Simulation summary

monoclinic HfBr₄ (space group P2/c) was studied in HSE06+D3, where its average bond length from Hf to its 6 closest atoms equals 2.623 Å.